| crystal | space group | functional | density [g/cc] | E_compound − E_competing phases [meV per atom] | cohesive energy (E_coh) [eV atom⁻¹] | experiment |
|---|---|---|---|---|---|---|
| PbSnF₆ | R-3 | r2SCAN meta-GGA | 6.78 | -34 | 4.10 | - |
| BeSiN₂ | Pmc2₁ | r2SCAN meta-GGA | 3.26 | -139 | 5.91 | BeSiN2 (wurtzite, P63mc): density = 3.12 g/cm³ (pycnometric) |